When Re at the Cu Σ3 (111)[1-10] symmetric tilt GB (fcc) (one solute atom per 0.66 nm²) is calculated with RPBE (remark: the same calculation in r2SCAN missed its lab check), the solute segregation energy to the lowest-energy site from a substitutional site in bulk Cu (negative if bound) is -0.01 eV.